DFT results

PBEsol + non-self-consistent spin-orbit coupling on rescaled r²SCAN geometries predicts that a free-standing 1.77 nm thick (001) film of NbAs in I41md (12 atomic layers, unlike faces with the top one Nb-terminated, with 8.3 F atoms/nm² adsorbed in an ordered layer on the top face, 300 K, current along the less conductive in-plane <100> axis) (remark: not checked against measurements) has a conductance per unit width in the ballistic limit (Fermi energy shifted by -0.2 eV) of 6.82 G₀/nm, a conductance per unit width in the ballistic limit (Fermi energy shifted by -0.1 eV) of 5.80 G₀/nm, a conductance per unit width in the ballistic limit (Fermi energy shifted by +0.1 eV) of 3.93 G₀/nm and a conductance per unit width in the ballistic limit (Fermi energy shifted by +0.2 eV) of 3.56 G₀/nm.
PBEsol on rescaled r²SCAN geometries predicts that a free-standing 0.77 nm thick (100) film of Ir in Fm-3m (4 atomic layers, with 6.7 Cl atoms/nm² adsorbed in an ordered layer on the top face, 300 K, current along [011]) (remark: not checked against measurements) has a conductance per unit width in the ballistic limit (Fermi energy shifted by -0.2 eV) of 15.2 G₀/nm, a conductance per unit width in the ballistic limit (Fermi energy shifted by -0.1 eV) of 14.2 G₀/nm, a conductance per unit width in the ballistic limit (Fermi energy shifted by +0.1 eV) of 13.0 G₀/nm and a conductance per unit width in the ballistic limit (Fermi energy shifted by +0.2 eV) of 10.9 G₀/nm.
r²SCAN gives a freestanding (110) thin film (t = 1.14 nm) of Cu in Fm-3m (9-atomic-layer film with current flowing along [1-10] at 300 K) (remark: not checked against measurements) a conductance per unit width in the ballistic limit of 17.2 G₀/nm, a G_ballistic/A of 1.17 ×10¹⁵ S/m², a (G_bal/A)/(G_bal/A)_bulk of 0.996 and an electrical conductivity normalized to the bulk value for the same constant relaxation time of 0.976.
r²SCAN predicts that a freestanding (001) thin film (t = 2.28 nm) of TaP in I4_1md (Ta-terminated upper face, dissimilar lower face, 16 atomic layers, 300 K, current flow along the in-plane <100> axis of lower conductance) (remark: not checked against measurements; magnetic here, unlike the bulk, perhaps spuriously; functionals differ widely on its moments) has a conductance per unit width in the ballistic limit of 7.21 G₀/nm, a G_ballistic/A of 0.245 ×10¹⁵ S/m², a (G_bal/A)/(G_bal/A)_bulk of 4.80, an electrical conductivity normalized to the bulk value for the same constant relaxation time of 3.33 and a relative contribution of the majority spin channel to the total ballistic conductance of 51 %.
r²SCAN predicts that a free-standing 0.56 nm thick (111) film of PtAl in P213 (8 atomic layers, unlike faces with the top one Pt-terminated and cut 0.87 Å above the next Al layer, 300 K, current along [10-1]) (remark: not checked against measurements) has a conductance per unit width in the ballistic limit (Fermi energy shifted by -0.2 eV) of 3.30 G₀/nm, a conductance per unit width in the ballistic limit (Fermi energy shifted by -0.1 eV) of 3.75 G₀/nm, a conductance per unit width in the ballistic limit (Fermi energy shifted by +0.1 eV) of 2.46 G₀/nm and a conductance per unit width in the ballistic limit (Fermi energy shifted by +0.2 eV) of 2.46 G₀/nm.
PBEsol on rescaled r²SCAN geometries gives a freestanding (100) thin film (t = 1.23 nm) of Ag in Fm-3m (6-atomic-layer film with current flowing along [011] at 300 K) (remark: not checked against measurements) a conductance per unit width in the ballistic limit (Fermi energy shifted by -0.2 eV) of 13.5 G₀/nm, a conductance per unit width in the ballistic limit (Fermi energy shifted by -0.1 eV) of 13.6 G₀/nm, a conductance per unit width in the ballistic limit (Fermi energy shifted by +0.1 eV) of 14.2 G₀/nm and a conductance per unit width in the ballistic limit (Fermi energy shifted by +0.2 eV) of 14.5 G₀/nm.
RPBE on rescaled r²SCAN geometries predicts that a freestanding (111) thin film (t = 0.71 nm) of Al3Sc in Pm-3m (3 layers of atoms, upper face decorated with ordered oxygen adatoms (3.5 nm⁻²), J ∥ [1-21], T = 300 K) (remark: not checked against measurements) has a conductance per unit width in the ballistic limit of 3.10 G₀/nm, a G_ballistic/A of 0.335 ×10¹⁵ S/m², a (G_bal/A)/(G_bal/A)_bulk of 0.603, an electrical conductivity normalized to the bulk value for the same constant relaxation time of 0.286 and a ballistic conductance ratio G/G_clean (same crystallographic direction) of 0.956.
RPBE on rescaled r²SCAN geometries predicts that a freestanding (111) thin film (t = 1.12 nm) of RuAl in Pm-3m (13 atomic layers, Al-terminated on both sides, ordered Cl adlayer of 6.5 atoms/nm² on the top surface, T = 300 K, transport along [1-21]) (remark: not checked against measurements) has a conductance per unit width in the ballistic limit (Fermi energy shifted by -0.2 eV) of 12.1 G₀/nm, a conductance per unit width in the ballistic limit (Fermi energy shifted by -0.1 eV) of 11.6 G₀/nm, a conductance per unit width in the ballistic limit (Fermi energy shifted by +0.1 eV) of 10.1 G₀/nm and a conductance per unit width in the ballistic limit (Fermi energy shifted by +0.2 eV) of 9.22 G₀/nm.
PBEsol on rescaled r²SCAN geometries predicts that a freestanding (100) thin film (t = 1.14 nm) of Rh in Fm-3m (6 layers of atoms, upper face decorated with ordered oxygen adatoms (6.9 nm⁻²), J ∥ [011], T = 300 K) (remark: not checked against measurements) has a conductance per unit width in the ballistic limit of 19.3 G₀/nm, a G_ballistic/A of 1.32 ×10¹⁵ S/m², a (G_bal/A)/(G_bal/A)_bulk of 0.566, an electrical conductivity normalized to the bulk value for the same constant relaxation time of 0.360 and a ballistic conductance ratio G/G_clean (same crystallographic direction) of 0.704.
r²SCAN gives a freestanding (001) thin film (t = 0.7 nm) of Ni2Si in Pnma (12 atomic layers thick, terminated on each side by Ni 0.64 Å above the next Si plane before relaxation, current in the [010] direction at 300 K) (remark: not checked against measurements) a conductance per unit width in the ballistic limit (Fermi energy shifted by -0.2 eV) of 5.89 G₀/nm, a conductance per unit width in the ballistic limit (Fermi energy shifted by -0.1 eV) of 5.48 G₀/nm, a conductance per unit width in the ballistic limit (Fermi energy shifted by +0.1 eV) of 6.00 G₀/nm and a conductance per unit width in the ballistic limit (Fermi energy shifted by +0.2 eV) of 6.92 G₀/nm.
PBEsol on rescaled r²SCAN geometries gives a freestanding (110) thin film (t = 0.91 nm) of MoSi2 in I4/mmm (4-atomic-layer film with current flowing along [1-1-1] at 300 K) (remark: not checked against measurements) a conductance per unit width in the ballistic limit of 4.96 G₀/nm, a G_ballistic/A of 0.425 ×10¹⁵ S/m², a (G_bal/A)/(G_bal/A)_bulk of 2.73 and an electrical conductivity normalized to the bulk value for the same constant relaxation time of 1.91.
r²SCAN gives a freestanding (110) thin film (t = 0.7 nm) of Ta in Im-3m (3 layers of atoms, upper face decorated with ordered oxygen adatoms (6.5 nm⁻²), J ∥ [1-1-1], T = 300 K) (remark: not checked against measurements) a conductance per unit width in the ballistic limit of 8.20 G₀/nm, a G_ballistic/A of 0.906 ×10¹⁵ S/m², a (G_bal/A)/(G_bal/A)_bulk of 0.531, an electrical conductivity normalized to the bulk value for the same constant relaxation time of 0.314 and a ballistic conductance ratio G/G_clean (same crystallographic direction) of 0.633.
GGA-PBEsol gives a freestanding (111) thin film (t = 2.94 nm) of Pt in Fm-3m (13-atomic-layer film with current flowing along [1-21] at 300 K) (remark: not checked against measurements) a conductance per unit width in the ballistic limit of 67.6 G₀/nm, a G_ballistic/A of 1.78 ×10¹⁵ S/m², a (G_bal/A)/(G_bal/A)_bulk of 0.823 and an electrical conductivity normalized to the bulk value for the same constant relaxation time of 0.701.
r²SCAN predicts that a freestanding (110) thin film (t = 4.02 nm) of IrAl in Pm-3m (19-atomic-layer film with current flowing along [1-10] at 300 K) (remark: not checked against measurements) has a conductance per unit width in the ballistic limit of 13.5 G₀/nm, a G_ballistic/A of 0.261 ×10¹⁵ S/m², a (G_bal/A)/(G_bal/A)_bulk of 0.852 and an electrical conductivity normalized to the bulk value for the same constant relaxation time of 0.653.
r²SCAN predicts that a freestanding (100) thin film (t = 0.72 nm) of NiSi2 in Fm-3m (thickness 5 atomic layers, two Si-terminated surfaces, T = 300 K, I ∥ [011]) (remark: not checked against measurements) has a conductance per unit width in the ballistic limit (Fermi energy shifted by -0.2 eV) of 9.11 G₀/nm, a conductance per unit width in the ballistic limit (Fermi energy shifted by -0.1 eV) of 9.02 G₀/nm, a conductance per unit width in the ballistic limit (Fermi energy shifted by +0.1 eV) of 9.12 G₀/nm and a conductance per unit width in the ballistic limit (Fermi energy shifted by +0.2 eV) of 9.22 G₀/nm.
PBEsol on rescaled r²SCAN geometries gives a free-standing 0.91 nm thick (110) film of WSi2 in I4/mmm (4 atomic layers, 300 K, current along [1-10]) (remark: not checked against measurements) a conductance per unit width in the ballistic limit of 6.83 G₀/nm, a G_ballistic/A of 0.583 ×10¹⁵ S/m², a (G_bal/A)/(G_bal/A)_bulk of 4.24 and an electrical conductivity normalized to the bulk value for the same constant relaxation time of 2.79.
r²SCAN gives a free-standing 0.44 nm thick (0001) film of NbSi2 in P6222 (2 atomic layers, 300 K, current along [11-20]) (remark: not checked against measurements) a conductance per unit width in the ballistic limit (Fermi energy shifted by -0.2 eV) of 3.13 G₀/nm, a conductance per unit width in the ballistic limit (Fermi energy shifted by -0.1 eV) of 3.42 G₀/nm, a conductance per unit width in the ballistic limit (Fermi energy shifted by +0.1 eV) of 3.57 G₀/nm and a conductance per unit width in the ballistic limit (Fermi energy shifted by +0.2 eV) of 3.19 G₀/nm.
r²SCAN predicts that a freestanding (111) thin film (t = 3.91 nm) of Al in Fm-3m (17-atomic-layer film with current flowing along [1-21] at 300 K) (remark: not checked against measurements) has a conductance per unit width in the ballistic limit (Fermi energy shifted by -0.2 eV) of 59.5 G₀/nm, a conductance per unit width in the ballistic limit (Fermi energy shifted by -0.1 eV) of 59.0 G₀/nm, a conductance per unit width in the ballistic limit (Fermi energy shifted by +0.1 eV) of 61.1 G₀/nm and a conductance per unit width in the ballistic limit (Fermi energy shifted by +0.2 eV) of 62.6 G₀/nm.
PBEsol on rescaled r²SCAN geometries gives a freestanding (001) thin film (t = 1.17 nm) of TaAs in I4_1md (thickness: 8 atomic layers, termination: asymmetric (Ta on top), temperature: 300 K, transport axis: in-plane <100> with the higher conductance) (remark: not checked against measurements; a lower magnetic state may have been missed) a conductance per unit width in the ballistic limit of 6.86 G₀/nm, a G_ballistic/A of 0.456 ×10¹⁵ S/m², a (G_bal/A)/(G_bal/A)_bulk of 11.3, an electrical conductivity normalized to the bulk value for the same constant relaxation time of 6.98 and a relative contribution of the majority spin channel to the total ballistic conductance of 56 %.
PBEsol on rescaled r²SCAN geometries gives a freestanding (0001) thin film (t = 2.99 nm) of Ru in P6_3/mmc (14-atomic-layer film with current flowing along [11-20] at 300 K) (remark: not checked against measurements) a conductance per unit width in the ballistic limit of 58.0 G₀/nm, a G_ballistic/A of 1.51 ×10¹⁵ S/m², a (G_bal/A)/(G_bal/A)_bulk of 1.03 and an electrical conductivity normalized to the bulk value for the same constant relaxation time of 0.924.
PBEsol + non-self-consistent spin-orbit coupling on rescaled r²SCAN geometries gives a freestanding (100) thin film (t = 1.11 nm) of IrSi in Pnma (12 atomic layers thick, terminated on each side by Si 1.00 Å above the next Ir plane before relaxation, current in the [010] direction at 300 K) (remark: not checked against measurements) a conductance per unit width in the ballistic limit (Fermi energy shifted by -0.2 eV) of 7.05 G₀/nm, a conductance per unit width in the ballistic limit (Fermi energy shifted by -0.1 eV) of 7.98 G₀/nm, a conductance per unit width in the ballistic limit (Fermi energy shifted by +0.1 eV) of 8.20 G₀/nm and a conductance per unit width in the ballistic limit (Fermi energy shifted by +0.2 eV) of 7.59 G₀/nm.
PBEsol on rescaled r²SCAN geometries predicts that a freestanding (001) thin film (t = 1.7 nm) of TiSi2 in Fddd (slab of 8 atomic planes at 300 K, current flow parallel to [100], indexed with a shortest and c longest) (remark: not checked against measurements) has a conductance per unit width in the ballistic limit of 11.3 G₀/nm, a G_ballistic/A of 0.516 ×10¹⁵ S/m², a (G_bal/A)/(G_bal/A)_bulk of 0.768 and an electrical conductivity normalized to the bulk value for the same constant relaxation time of 0.542.
PBEsol on rescaled r²SCAN geometries gives a free-standing 0.64 nm thick (001) film of RhSi in Pnma (8 atomic layers, both faces Si-terminated and cut 0.93 Å above the next Rh layer, 300 K, current along [100]) (remark: not checked against measurements) a conductance per unit width in the ballistic limit of 2.68 G₀/nm, a G_ballistic/A of 0.327 ×10¹⁵ S/m², a (G_bal/A)/(G_bal/A)_bulk of 2.74 and an electrical conductivity normalized to the bulk value for the same constant relaxation time of 4.41.
PBEsol on rescaled r²SCAN geometries predicts that a freestanding (110) thin film (t = 1.21 nm) of NiAl in Pm-3m (6 layers of atoms, upper face decorated with ordered oxygen adatoms (8.6 nm⁻²), J ∥ [001], T = 300 K) (remark: not checked against measurements) has a conductance per unit width in the ballistic limit (Fermi energy shifted by -0.2 eV) of 12.6 G₀/nm, a conductance per unit width in the ballistic limit (Fermi energy shifted by -0.1 eV) of 12.4 G₀/nm, a conductance per unit width in the ballistic limit (Fermi energy shifted by +0.1 eV) of 12.0 G₀/nm and a conductance per unit width in the ballistic limit (Fermi energy shifted by +0.2 eV) of 12.8 G₀/nm.